Compound; System; Method; Remark; Desorption energy of the volatile etch product [eV]
Cl-terminated (-111) surface of monoclinic HfO2 with 9.2 Cl atoms per nm²; reaction Hf(NMe2)4* → Hf vacancy + Hf(NMe2)4(g) at a top Hf atom (originally bonded to 4 O and 3 Cl), 1.31 nm² cell; RPBE//r²SCAN+rVV10; "not checked against measurements; a state may be metastable; includes the strain of a crowded layer; may include a rearrangement of the surface"; -0.75
fluorinated α-Al2O3(0001), θ(F) = 15.3 nm⁻²; reaction Al* + 3 F* → Al vacancy + AlF3(g) at a top Al atom (originally bonded to 3 O and 3 F), 1.37 nm² cell; rev-vdW-DF2//r²SCAN+rVV10; not checked against measurements; 4.01
(0001) surface of cobalt with one adatom; reaction CoCl2(PMe3)* → CoCl2(PMe3)(g) at the added Co atom (originally bonded to 3 Co), 1.31 nm² cell; rev-vdW-DF2//r²SCAN+rVV10; "not checked against measurements; a state may be metastable; another spin state is close in energy"; 3.39
bare bixbyite-type Y2O3(111); reaction YCl3(py)* + 3 H* (on O) → Y vacancy holding 3 H + YCl3(py)(g) (py = pyridine) at a top Y atom (originally bonded to 5 O), 1.94 nm² cell; HSE06-D3(BJ)//r²SCAN+rVV10; "not checked against measurements; a state may be metastable"; 5.68
bare CuO(111); reaction Cu(acac)2* + 2 H* (on O) → Cu vacancy holding 2 H + Cu(acac)2(g) at a top Cu atom (originally bonded to 3 O), 1.39 nm² cell; RPBE//r²SCAN+rVV10; "not checked against measurements; a state may be metastable; another spin state is close in energy; crowded by its periodic images; its electronic state is in doubt; r2SCAN+rVV10 distorts this crystal's cell"; -1.03
glassy ZrF4; reaction Zr(CH3)2* + 2 F* → Zr vacancy + ZrF2(CH3)2(g) at a top Zr atom (originally bonded to 6 F), 1.39 nm² cell; RPBE//r²SCAN+rVV10; "not checked against measurements; one site of one small amorphous model"; 1.30
glassy HfOF2; reaction HfBr2* + 2 F* → Hf vacancy + HfF2Br2(g) at a top Hf atom (originally bonded to 6 F), 1.39 nm² cell; r²SCAN+rVV10; "not checked against measurements; one site of one small amorphous model"; 2.95
HfF4(100) + 1 HfF4 unit; reaction HfBr3* + F* → HfFBr3(g) at the added Hf atom (originally bonded to 6 F), 1.52 nm² cell; rev-vdW-DF2//r²SCAN+rVV10; not checked against measurements; 1.19
MgCl2(10-14); reaction Mg(OH)* + Cl* → Mg vacancy + MgCl(OH)(g) at a top Mg atom (originally bonded to 5 Cl), 1.56 nm² cell; RPBE//r²SCAN+rVV10; not checked against measurements; 2.85
ZnF2 (110) surface; reaction Zn(TMEDA)* + 2 F* → Zn vacancy + ZnF2(TMEDA)(g) (TMEDA = tetramethylethylenediamine) at a top Zn atom (originally bonded to 5 F), 1.65 nm² cell; RPBE//r²SCAN+rVV10; not checked against measurements; 1.02
GaF3(01-12) at its sixfold site; reaction Ga(CH3)* + 2 F* → Ga vacancy + GaF2(CH3)(g) at a top Ga atom (originally bonded to 6 F), 2.01 nm² cell; r²SCAN+rVV10; "not checked against measurements; a state may be metastable"; 4.34
SnF4 (001) surface; reaction Sn(hfac)2* + 2 F* → Sn vacancy + SnF2(hfac)2(g) at a top Sn atom (originally bonded to 6 F), 1.65 nm² cell; HSE06-D3(BJ)//r²SCAN+rVV10; not checked against measurements; 2.66